| Compound | Symmetry | System | Method | Volume [Å³/atom] |
|---|---|---|---|---|
| tetragonal SrPbSnTiO6 | I-4, no. 82 | (100) plane strained biaxially by -1.5% | PET-OMat-S (machine-learned potential) | 13 |